[r²SCAN] ScMgIn (P6₃/mmc, #194): bulk modulus = 62 GPa
[r²SCAN+U] WMo₃₁O₄₈ (R3, #146): bulk modulus = 196 GPa
[r²SCAN] MgScCrS₄ (Imma, #74): bulk modulus = 80 GPa
[r²SCAN] NiRhSn4 (I422): bulk modulus = 111 GPa
[r²SCAN] La₃Ac (I4/mmm, #139): bulk modulus = 23 GPa
[r²SCAN] Gd₁₂Ta₃VO₂₈ (C2/m, #12): bulk modulus = 140 GPa
[PBEsol] Zr₄TaAl₃ (I4/mcm, #140): bulk modulus = 121 GPa
[r²SCAN] CaWO₄ (calcium tungstate) (P2/c, #13): bulk modulus = 84 GPa; vs lab value: CaWO4 (tetragonal, I41/a): bulk modulus = 80.54 GPa (293 K, adiabatic, Hill average of single-crystal elastic constants)
[r²SCAN+rVV10] Sb10Se3 (R-3m): bulk modulus = 38 GPa
[r²SCAN] HgIn2S4 (Fd-3m): bulk modulus = 72 GPa
[r²SCAN] La4TeS3 (R-3m): bulk modulus = 75 GPa
[r²SCAN+rVV10] Y₃GaTe₂ (Immm, #71): bulk modulus = 63 GPa
[r²SCAN+rVV10] ScTe2 (Pnma): bulk modulus = 40 GPa
[r²SCAN+rVV10] BaGaAlS₄ (P4/nbm, #125): bulk modulus = 37 GPa
[r²SCAN+rVV10] P₄O₈ (phosphorus tetroxide) (C2/c, #15): bulk modulus = 18 GPa
[r²SCAN] IrCuZn (C2/m): bulk modulus = 204 GPa
[r²SCAN] Cu₃SiTe₄ (I4̄2m, #121): bulk modulus = 60 GPa
[r²SCAN] NaZr₃N₄ (Pm3̄m, #221): bulk modulus = 232 GPa
[PBEsol] V₃GaN (Cmcm, #63): bulk modulus = 204 GPa
[r²SCAN] La₂Sn₃ (P1̄, #2): bulk modulus = 55 GPa
[r²SCAN] SrLa₄Si₃O₁₃ (P3̄, #147): bulk modulus = 124 GPa
[r²SCAN] Sr2MgGa3 (Cm): bulk modulus = 41 GPa
[r²SCAN] Tb₄GeSi₃ (Pmm2, #25): bulk modulus = 93 GPa
[r²SCAN] Ac₆OsO₁₂ (R3̄, #148): bulk modulus = 116 GPa
[r²SCAN+U] Zn₂MnTa₂O₈ (C2/c, #15): bulk modulus = 146 GPa
[r²SCAN] Sr₅Ru₁₉P₁₂ (P6̄2m, #189): bulk modulus = 189 GPa
[r²SCAN+rVV10] Y₆GaS₄ (Cmcm, #63): bulk modulus = 86 GPa
[r²SCAN] BaTaO2N (P4/mmm): bulk modulus = 204 GPa
[r²SCAN] Mn₂CoGa (Imm2, #44): bulk modulus = 115 GPa
[r²SCAN+rVV10] BaYTl₂ (P4/mmm, #123): bulk modulus = 43 GPa
[r²SCAN+rVV10] Ba5In (C2/m): bulk modulus = 10 GPa
[r²SCAN] Y₅Bi₃ (Pnma, #62): bulk modulus = 61 GPa